First-principles data

Crystal  Symmetry  Functional  Remark  Calculated Eg^QP (G₀W₀) [eV]  measured
Mg3WN4  Pm  G0W0@r2SCAN  -  4.77  -
BaSr3Mg8N8  P2/m  G0W0@r2SCAN  -  2.85  -
CsNdTe2  R-3m  G0W0@r2SCAN  4f levels left out  2.50  -
InAlTeO6  P312  G0W0@r2SCAN  -  4.67  -
TiP2O7 (titanium(IV) pyrophosphate)  P63/m  G0W0@r2SCAN  -  5.90  -
As2Se5 (diarsenic pentaselenide)  Fdd2  G0W0@r2SCAN  -  2.77  -
perovskite calcium tin oxide  -  G0W0@r2SCAN  -  4.88  band gap 4.4 eV (orthorhombic perovskite)
Cs3Li2AlAs2Te  Cmme  G0W0@r2SCAN  -  2.79  -